When SrLaYF8 (C2) is calculated with DFT-r2SCAN, the orientationally averaged effective hole mass (harmonic average) is 2.511 m₀ and the frequency of the highest optical mode at Γ in the computed cell is 446.9 cm-1.
We ran DFT-PBEsol on CsBaBr<sub>3</sub> (R-3c) (remark: doubtful) and found that its orientationally averaged effective hole mass (harmonic average) is 1.253 m₀.